compound, space group, functional, alloy formation enthalpy from the Fm-3m parent compounds CaO and CdO [meV atom⁻¹]
CdCaO2, P4/mmm, DFT (PBEsol), -17.52